Crystal  System  Method  Remark  log10 of the backward rate constant in site⁻¹ s⁻¹ at 300 °C and unit coverages
surface reaction CF₂CCHC(CF₂)O* → CFCCHC(CF₂)O* + F* over θ-CuAl₂(101) (Al/Cu termination)  -  harmonic transition-state theory on rev-vdW-DF2  this method missed its lab check on barriers; the surface itself rearranges  -4.9
CH₃CH₂I(ads) → CH₂CH₂I(ads) + H(ads) on Ir(111) at a CH₂CHCH₂ precoverage of 2.9 nm⁻²  surface cell area 1.03 nm²  harmonic transition-state theory on RPBE//rev-vdW-DF2  the layer rearranges into a higher form than its reference, and a lower one may exist; further bonds break past the saddle  13.1